First-principles data

rVV10 predicts that CH3I [P2_1/c, no. 14] (remark: doubtful) has a conduction-band effective mass of 1.73 m_0.